Calculated properties

Neutral Siᵢ in tugtupite (Na₄BeAlSi₄O₁₂Cl) (supercell size: 46 atoms) was studied in r2SCAN, where its net spin magnetic moment per cell equals 2 Bohr magnetons and its largest local magnetic moment (spin contribution) equals 0.553 Bohr magnetons.
C_N (site 2 of 2) in CdSiN₂ in Pna2₁, No. 33 (1 in every 16 substituted) was studied in TASK, where its net spin magnetic moment per cell equals 0.998 Bohr magnetons and its largest local magnetic moment (spin contribution) equals 0.324 Bohr magnetons.